{"formula": "m-hafnium oxide", "case": "point defect Ti(i), charge +1, spin 1/2, about Ci symmetry, nucleus: O with 4 Hf at 2.15 to 2.29 Å, 3.13 Å from the atom with the most spin, mean of 2 alike", "xc": "DD-PBE0 on HSE06 geometries", "isotropic ¹⁷O hyperfine coupling a [MHz]": -11.6, "axial ¹⁷O hyperfine coupling b (A∥ = a + 2b) [MHz]": -3.28, "quadrupole coupling eQVzz/h of ¹⁷O [MHz]": 0.63, "net spin on the atom (in its Voronoi cell) [electrons]": 0.029}
{"formula": "the reaction TaCl4* → TaCl3* + Cl* on Si-terminated TaSi2(10-12)", "xc": "harmonic transition-state theory on r2SCAN+rVV10//rev-vdW-DF2", "remark": "the same calculation in rev-vdW-DF2 missed its lab check on barriers", "log10 of the forward rate constant in s⁻¹ (200 °C)": 12.3, "log10 of the forward rate constant in s⁻¹ (300 °C)": 12.3, "log10 of the forward rate constant in s⁻¹ (400 °C)": 12.3}
{"formula": "isolated system of one neutral sulfur atom and one neutral xenon atom", "case": "zero of energy at infinitely separated atoms, lowest electronic state obtained", "xc": "scalar-relativistic ωB97M-V", "remark": "not checked against measurements", "interaction energy (0.25 Å apart) [eV]": 9002.4, "interaction energy (0.3 Å apart) [eV]": 6003.0, "interaction energy (0.35 Å apart) [eV]": 4068.1, "interaction energy (0.4 Å apart) [eV]": 2855.1, "interaction energy (0.45 Å apart) [eV]": 2077.5, "interaction energy (0.5 Å apart) [eV]": 1561.5}
{"formula": "polar orthorhombic (Pca21) ZrO2 with La on 3.12% of the cation sites and Nb on 3.12% of the cation sites", "case": "cell relaxed to zero stress, single Zr30LaNbO64 SQS, lowest-energy polarization inversion path found with no imposed uniformity, 32 f.u.", "xc": "HSE06 on r2SCAN+rVV10 geometries", "calculated band gap (at the transition state) [eV]": 4.95}
{"formula": "titanium nitride", "sg": "Fm-3m, no. 225", "case": "biaxial tension, εxx = εyy, σzz = 0, z ⊥ (100)", "xc": "r2SCAN", "remark": "past the first instability in r2SCAN", "mean in-plane true stress (at 18% biaxial strain) [GPa]": 40.1, "mean in-plane true stress (at 20% biaxial strain) [GPa]": 39.3}
{"formula": "wz-GaN:Mg,Ta with 33.3% Mg and 16.7% Ta as percentages of all cation sites", "case": "σ = 0, monodomain, single SQS configuration, Ga24Mg16Ta8N48", "xc": "LDA", "remark": "the same calculation in r2SCAN+rVV10 missed its lab check", "piezoelectric constant d33 [pm/V]": 16.7, "piezoelectric constant d31 [pm/V]": -5.8, "piezoelectric constant d15 [pm/V]": -3.3, "piezoelectric constant d33,f of a clamped film (along c) [pm/V]": 10.39}
{"formula": "gaseous OsBr3⁻", "case": "anion of: osmium tribromide", "xc": "ωB97M-V//ωB97X-D3(BJ)", "ground-state spin multiplicity": 5}
{"formula": "β-ZrF4(100)", "case": "reaction Zr* + 4 F* + 2 HCl(g) → Zr vacancy + ZrF2Cl2(g) + 2 HF(g) at a top Zr atom (originally bonded to 6 F), 1.54 nm² cell", "xc": "r2SCAN+rVV10", "remark": "this method missed its lab check on which materials etch", "overall reaction energy per atom removed [eV]": 3.84}
{"formula": "Ti solute atom at the [001] symmetric tilt Σ5 (310) grain boundary in face-centred cubic Al", "case": "most stable interstitial segregation site, A = 1.01 nm² per solute atom", "xc": "r2SCAN", "remark": "this method missed its lab check; may depend on the cell's size", "segregation energy from a substitutional site in bulk Al (negative if bound) [eV]": 0.72}
{"formula": "amorphous InGaZnO_x (In/Ga/Zn molar ratio 1/3/2)", "case": "Zn atom (neighbours O at 1.94, 2.04 and 2.07 Å; H at 1.66 Å; nearest metal Ga at 2.83 Å; 1.66 Å from the defect) at an O vacancy holding one H (charge +1; as H on metal; the missing O was bonded to 1 In, 1 Ga and 1 Zn; nearest metals Zn at 1.8 Å, In at 2.2 Å, Ga at 2.7 Å, Zn at 3.3 Å and Zn at 3.7 Å)", "xc": "HSE06 on r2SCAN geometries", "remark": "such values missed their lab check; a learned potential made the glass", "quadrupole coupling C_Q of ⁶⁷Zn [MHz]": 21.1, "field-gradient asymmetry η": 0.32}
{"formula": "amorphous InGaZnO_x (In/Ga/Zn molar ratio 3/2/1)", "case": "O atom (bonded to 1 In and 2 Ga; 3.12 Å from the defect) at interstitial H (charge -1; as a hydroxyl; nearest metals Zn at 2.3 Å, In at 2.5 Å, Ga at 2.6 Å, In at 2.8 Å and In at 3.4 Å)", "xc": "r2SCAN", "remark": "such values missed their lab check; a learned potential made the glass; it may ionize in a larger cell; metals trap two of the electrons, and in HSE06 such forms are almost never as stable as charge +1", "quadrupole coupling C_Q of ¹⁷O [MHz]": 5.63, "field-gradient asymmetry η": 0.14}
{"formula": "H-transfer step from adsorbed CHC(O)O to the Ir(211) surface, CHC(O)O* → CC(O)O* + H*", "xc": "rev-vdW-DF2", "remark": "the saddle has no imaginary mode on a rigid slab; the saddle is mainly another motion than the bond's breaking", "C-H distance in the transition state (breaking bond) [Å]": 1.17, "net Bader charge on the adsorbate in the transition state [e]": -0.73, "zero-point correction to the forward barrier [eV]": -0.07}
{"formula": "amorphous InGaZnO_x (In/Ga/Zn molar ratio 1/2/1)", "case": "O atom (bonded to 1 In and 2 Ga; 3.80 Å from the defect) at an O vacancy holding two H (charge +2; as one H on metal and a hydroxyl; the missing O was bonded to 1 Ga and 3 Zn; nearest metals Zn at 1.8 Å, Zn at 1.9 Å, Zn at 2.1 Å, Ga at 2.4 Å and In at 3.4 Å)", "xc": "r2SCAN", "remark": "not checked against measurements; a learned potential made the glass; without the cell's charged background, about 0.2 eV higher per unit of positive charge; with the core hole its sign may differ", "initial-state O 1s binding-energy shift (relative to its element's mean in the defect-free film) [eV]": -0.10, "initial-state O 1s binding-energy shift (relative to the same atom without the defect) [eV]": 0.38}
{"formula": "hydroxylated (101) surface of α-cristobalite SiO2, 4.9 OH nm⁻², all single silanols", "case": "reaction Hf-O-H* + InMe3 → Hf-O-InMe2* + CH4 (next cycle's ligand exchange; following O-H* + HfCl4 → O-HfCl3* + HCl and then O-HfCl3* + H2O → O-HfCl2(OH)* + HCl and then O-HfCl2(OH)* + H2O → O-HfCl(OH)2* + HCl and then O-HfCl(OH)2* + H2O → O-Hf(OH)3* + HCl; the grafted Hf is bonded to one O and one OH of the surface), surface cell area 1.63 nm²", "xc": "ωB97M-V//r2SCAN+rVV10", "remark": "not checked against measurements", "adsorption energy before reaction (negative if bound) [eV]": -0.94, "reaction energy (from the separated reactants to the separated products) [eV]": -1.42, "reaction energy (from the separated reactants to the separated products, at the best site found) [eV]": -1.56, "reaction energy (from the separated reactants to the adsorbed products, before desorption) [eV]": -1.56, "desorption energy of the gaseous product [eV]": 0.14}
{"formula": "reaction Ru(C2H5)Cp(CO)2* → Ru(cyclo[CCHCHCHCH])(C2H5)(CO)2* + H* on Ru(10-11)", "xc": "RPBE//rev-vdW-DF2", "remark": "this method puts whole depositions too far uphill; a ligand is bound by another atom than usual; a pose with a barely broken bond is lower", "reaction energy (each species adsorbed separately) [eV]": -1.09}
{"formula": "Ge(SiH3)(OH)2-SiH3 + ClO⁻ reaction in aqueous solution (Ge–Si bond oxidation, SiGe cluster model)", "case": "stepwise oxidative pathway, 1 M etchant, 3 added explicit waters", "xc": "B3LYP-D4/C-PCM", "remark": "this method missed its lab check; ωB97M-V's barriers for Ge and SiGe are far above those from measured etch rates", "Gibbs energy rise at 25 °C (between the two points that set ωB97M-V's barrier) [kJ/mol]": 36.5}
{"formula": "GeSi3", "sg": "P-4m2, no. 115", "case": "point defect Mg(Ge), alloy with an ordered atomic arrangement", "xc": "r2SCAN with HSE06 band edges", "remark": "this method missed its lab check", "highest stable charge [e]": 0.00}
{"formula": "W(110) (clean surface)", "case": "reaction Mo(NtBu)2(NMe2)2 → Mo(NtBu)2(NMe2)* + NMe2* (Mo(NtBu)2(NMe2)2 = bis(tert-butylimido)bis(dimethylamido)molybdenum), 1.48 nm² surface unit cell", "xc": "optB88-vdW//r2SCAN+rVV10", "remark": "not checked against measurements", "reaction energy (from the separated reactants to the adsorbed products) [eV]": -5.35}
{"formula": "amorphous InGaZnO_x (In/Ga/Zn molar ratio 4/2/3)", "case": "O atom (bonded to 2 In, 1 Ga and 1 Zn; 3.52 Å from the defect) at an O vacancy (charge 0; the missing O was bonded to 2 In, 1 Ga and 1 Zn; nearest metals In at 1.7 Å, Zn at 1.9 Å, In at 2.5 Å, Ga at 2.6 Å and Zn at 3.5 Å)", "xc": "r2SCAN", "remark": "such values missed their lab check; a learned potential made the glass; it may ionize in a larger cell", "quadrupole coupling C_Q of ¹⁷O [MHz]": -1.41, "field-gradient asymmetry η": 0.66}
{"formula": "gas-phase dissociative ionization e⁻ + GeCl(NMe2)2 → GeCl(NMe2)⁺ + NMe2 + 2 e⁻", "xc": "PBE0-D3(BJ)//ωB97X-D3(BJ)", "remark": "not checked against measurements", "thermochemical threshold energy at 0 K [eV]": 9.17}
{"formula": "gaseous Sn(OH)⁺", "case": "singlet, cation of: hydroxotin", "xc": "ωB97X-D3(BJ)", "Sn-O distance [Å]": 1.860}
{"formula": "the reactant complex of the gas-phase reaction Hf(CH3)2Cp2 + Si(O)(OSiH3)2 → Hf(OSi(OSiH3)2(cyclo[CHCHCHCHCH]))(CH3)2Cp", "case": "singlet; second reactant: a molecular model of a silanone, which is an Si=O; surface modeled: silica", "xc": "PW6B95-D3(BJ)//ωB97X-D3(BJ)", "remark": "not checked against measurements", "enthalpy at 298 K relative to the separated reactants [kJ/mol]": -44.8}
{"formula": "zinc-blende indium arsenide", "case": "point defect Cr(In)", "xc": "DD-RSH-CAM", "remark": "spin-orbit coupling matters here, and is left out; less sure for a partly filled d or f shell; this method missed its lab check", "transition level above valence band (0/-1) [eV]": 0.31, "transition level below conduction band (0/-1) [eV]": 0.22}
{"formula": "monoclinic (P21/c) Hf0.5Zr0.5O2 with Gd on 6.25% of the cation sites and compensating vacancies on 1.56% of the O sites", "case": "clamped to the polar phase's (111) plane at +3% biaxial strain, in its own lowest orientation, one quasi-random Hf15Zr15Gd2O63 cell", "xc": "r2SCAN+rVV10", "volume per cation site [Å³]": 34.50, "mean in-plane stress (positive if tensile) [GPa]": -0.1}
{"formula": "gaseous InCl2(NH2)", "case": "name: amidodichloroindium", "xc": "r2SCAN-D4//ωB97X-D3(BJ)", "remark": "not checked against measurements", "vertical ionization energy [eV]": 9.86, "adiabatic ionization energy [eV]": 9.21, "vertical electron affinity [eV]": 0.61, "adiabatic electron affinity [eV]": 1.88, "anion vertical detachment energy [eV]": 3.01}
{"formula": "the reaction CHOH* → COH* + H* on Si-terminated MnP-type RhSi(011) (axes b < a < c)", "xc": "r2SCAN+rVV10//rev-vdW-DF2", "remark": "not checked against measurements", "reaction energy (each species adsorbed separately) [eV]": 0.76}
{"formula": "tantalum nitride", "sg": "P-6m2, no. 187", "case": "free-standing [0001] nanowire (d = 0.87 nm), Ta8N8 per period, 16 atoms in total", "xc": "PBEsol on rescaled r2SCAN geometries", "density of states at the Fermi level [states/(eV atom)]": 0.571}
{"formula": "short-circuited TiN(111)/Zn0.67Mg0.33O(0001)/TiN(111) capacitor with a wurtzite film and Ti-terminated electrodes", "case": "8 cation planes thick, ordered alloy with zigzag chains of the rarer cation, rock-salt TiN strained to fit the film, single domain, planes counted from the interface that the polarization points away from", "xc": "r2SCAN+rVV10", "remark": "not checked against measurements; the electrode is strained by up to 6.1%; an interface reacted", "out-of-plane polar cation-anion offset in cation plane 1 [Å]": 1.08, "out-of-plane polar cation-anion offset in cation plane 2 [Å]": 0.71, "out-of-plane polar cation-anion offset in cation plane 3 [Å]": 0.66, "out-of-plane polar cation-anion offset in cation plane 4 [Å]": 0.64, "out-of-plane polar cation-anion offset in cation plane 5 [Å]": 0.63, "out-of-plane polar cation-anion offset in cation plane 6 [Å]": 0.63}
{"formula": "bare amorphous InGaZnO4", "case": "Ti atom (in C6H18N3Ti; bonded to 3 N, and to O of the surface) of reacted Ti(NMe2)4 (split into C6H18N3Ti (on O and Zn) and C2H6N (on Ga)), coverage 0.86 per nm²", "xc": "r2SCAN ΔSCF on r2SCAN+rVV10 geometries", "remark": "its lab check passed, but had no case like this; one small patch, and a learned potential made the glass; its calibration, in a metal, may not carry over; other products may be lower; less sure, as electrons probably drifted into a level that the hole pulls down; less sure for a transition metal in a compound", "core-level Ti 2p3/2 binding energy (from the vacuum level of the adsorbate-free surface, calibrated to one measured line) [eV]": 462.63}
{"formula": "unsupported (100) thin film of brookite-phase TiO2 with 6 cation layers", "case": "hkl in the 9.2 × 5.4 × 5.1 Å cell setting, O → 2 F substitution at a coverage of 1 per 28 Å² on each surface", "xc": "r2SCAN+rVV10", "remark": "not checked against measurements", "surface stress along the cell's 5.12 Å edge (positive if tensile) [N/m]": -2.09, "surface stress perpendicular to the cell's 5.12 Å edge (positive if tensile) [N/m]": -0.94, "magnitude of the shear surface stress along the cell's 5.12 Å edge [N/m]": 0.00}
{"formula": "amorphous InGaZnO_x (In/Ga/Zn molar ratio 2/2/1)", "case": "Ga atom (bonded to 5 O; 3.17 Å from the defect) at interstitial H (charge -1; as H on metal; nearest metals Ga at 1.6 Å, In at 1.9 Å, Ga at 2.7 Å, Zn at 3.1 Å and Ga at 3.2 Å)", "xc": "r2SCAN", "remark": "not checked against measurements; a learned potential made the glass; usually not the lowest form at this charge; without the cell's charged background, about 0.2 eV higher per unit of positive charge; with the core hole its sign may differ", "initial-state Ga 1s binding-energy shift (relative to its element's mean in the defect-free film) [eV]": -0.26, "initial-state Ga 1s binding-energy shift (relative to the same atom without the defect) [eV]": -0.23}
{"formula": "HCN* on Si-terminated HfSi(210) (cell axes b < c < a)", "xc": "rev-vdW-DF2", "shortest bond from adsorbate C to surface Si [Å]": 1.93, "shortest bond from adsorbate C to surface Hf [Å]": 2.34, "shortest bond from adsorbate N to surface Si [Å]": 1.93, "shortest bond from adsorbate N to surface Hf [Å]": 2.11, "C-H bond length within the adsorbate [Å]": 1.10, "C-N bond length within the adsorbate [Å]": 1.44}